At the r2SCAN+rVV10 level, rock salt ZnS with Ca on 41.7% of the cation sites (stress-free, one quasi-random Zn28Ca20S48 cell) (remark: this method missed its lab check) shows an energy relative to the wurtzite-type (B4) structure of 40.1 meV per formula unit.

According to r2SCAN, layered hexagonal (held flat) GaN with Li on 4.17% of the cation sites and Ta on 4.17% of the cation sites (stress-free, one quasi-random Ga44Li2Ta2N48 cell) (remark: not checked against measurements) has an energy relative to the wurtzite-type (B4) structure of 391.0 meV per formula unit.

At the HSE06 on r2SCAN+rVV10 geometries level, zb-AlN:Li,Hf with Li on 12.5% and Hf on 25% of cation sites (no applied stress, one SQS realization with cell contents Al30Hf12Li6N48) (remark: not checked against measurements) shows an energy relative to the wurtzite-type (B4) structure of 157.6 meV per formula unit.

According to PBEsol, zinc blende AlN with Sr on 12.5% of the cation sites and Zr on 12.5% of the cation sites (stress-free, one quasi-random Al36Sr6Zr6N48 cell) (remark: not checked against measurements) has an energy relative to the wurtzite-type (B4) structure of 70.6 meV per formula unit.

According to LDA, zinc blende Zn0.67Mg0.33O with Ti on 4.17% of the cation sites and compensating vacancies on 4.17% of the cation sites (stress-free, one quasi-random Zn28Mg16Ti2O48 cell) (remark: not checked against measurements) has an energy relative to the wurtzite-type (B4) structure of 48.6 meV per formula unit.

According to LDA, rocksalt-structured AlN with substitutional Y at a cation fraction of 8.33% (no applied stress, one SQS realization with cell contents Al44Y4N48) (remark: the same calculation in r2SCAN+rVV10 missed its lab check) has an energy relative to the wurtzite-type (B4) structure of 202.9 meV per formula unit.

According to r2SCAN, zinc blende GaN with Mg on 16.7% of the cation sites and Sn on 16.7% of the cation sites (stress-free, one quasi-random Ga32Mg8Sn8N48 cell) (remark: not checked against measurements) has an energy relative to the wurtzite-type (B4) structure of 3.9 meV per formula unit.

According to LDA, Mg+Hf co-substituted rocksalt Al0.75Sc0.25N (cation-site fractions: 8.33% Mg, 8.33% Hf) (no applied stress, one SQS realization with cell contents Al28Sc12Hf4Mg4N48) (remark: the same calculation in r2SCAN+rVV10 missed its lab check) has an energy relative to the wurtzite-type (B4) structure of -41.1 meV per formula unit.

At the LDA level, rock salt Al0.67Sc0.33N with C on 4.17% of the anion sites and O on 4.17% of the anion sites (no applied stress, one SQS realization with cell contents Al32Sc16C2N44O2) (remark: the same calculation in r2SCAN+rVV10 missed its lab check) shows an energy relative to the wurtzite-type (B4) structure of 20.7 meV per formula unit.

At the HSE06 on r2SCAN+rVV10 geometries level, (Ca, Ge) co-doped layered hexagonal GaN with 4.17% Ca and 4.17% Ge on the cation sites, layers held flat (no applied stress, one SQS realization with cell contents Ga44Ca2Ge2N48) (remark: not checked against measurements) shows an energy relative to the wurtzite-type (B4) structure of 467.2 meV per formula unit.

At the LDA level, rock salt AlN with Mg on 12.5% of the cation sites and Zr on 12.5% of the cation sites (stress-free, one quasi-random Al36Mg6Zr6N48 cell) (remark: the same calculation in r2SCAN+rVV10 missed its lab check) shows an energy relative to the wurtzite-type (B4) structure of 59.1 meV per formula unit.

At the r2SCAN+rVV10 level, zb-GaN:Zn,Ge with Zn on 16.7% and Ge on 16.7% of cation sites (no applied stress, one SQS realization with cell contents Ga32Zn8Ge8N48) (remark: not checked against measurements) shows an energy relative to the wurtzite-type (B4) structure of -11.8 meV per formula unit.

According to r2SCAN+rVV10, zinc blende Zn0.67Mg0.33O:Se with Se on 8.33% of anion sites (no applied stress, one SQS realization with cell contents Zn32Mg16O44Se4) (remark: not checked against measurements) has an energy relative to the wurtzite-type (B4) structure of 26.4 meV per formula unit.

At the r2SCAN+rVV10 level, (Be, Sn) co-doped layered hexagonal GaN with 4.17% Be and 4.17% Sn on the cation sites, layers held flat (no applied stress, one SQS realization with cell contents Ga44Be2Sn2N48) (remark: not checked against measurements) shows an energy relative to the wurtzite-type (B4) structure of 465.3 meV per formula unit.

At the r2SCAN+rVV10 level, zb-ZnO:Na,In with Na on 16.7% and In on 16.7% of cation sites (no applied stress, one SQS realization with cell contents Zn32Na8In8O48) (remark: not checked against measurements) shows an energy relative to the wurtzite-type (B4) structure of 9.1 meV per formula unit.

According to r2SCAN, zb-AlN:Be,Zr with Be on 4.17% and Zr on 4.17% of cation sites (no applied stress, one SQS realization with cell contents Al44Be2Zr2N48) (remark: not checked against measurements) has an energy relative to the wurtzite-type (B4) structure of 62.8 meV per formula unit.